First-principles data

* isolated Cu adatom on Cu(100) with 0.25 ML of Zn substituted into the surface layer: RPBE (remark: the same calculation in r2SCAN+rVV10 missed its lab check on metal adatoms; the added element's arrangement is assumed) E_ads (vs. isolated atom, negative = bound) -2.442 eV
* single Mo adatom on W(110) with 0.25 ML Ta substituted into the top layer: r²SCAN+rVV10 (remark: this method missed its lab check on metal adatoms; the added element's arrangement is assumed) E_ads (vs. isolated atom, negative = bound) -5.297 eV
* single Cu atom adsorbed on Ru(0001) with a monolayer of H in the fcc hollow sites: rev-vdW-DF2 (remark: the same calculation in r2SCAN+rVV10 missed its lab check on metal adatoms) E_ads (vs. isolated atom, negative = bound) -2.422 eV
* isolated Mo adatom on Mo(110) with 0.25 ML of Sn substituted into the surface layer: r²SCAN+rVV10 (remark: this method missed its lab check on metal adatoms; the added element's arrangement is assumed) E_ads (vs. isolated atom, negative = bound) -4.056 eV
* a single Cu adatom on two layers of pseudomorphic Mo on Ta(110): r²SCAN+rVV10 (remark: this method missed its lab check on metal adatoms; the added element's arrangement is assumed) E_ads (vs. isolated atom, negative = bound) -3.690 eV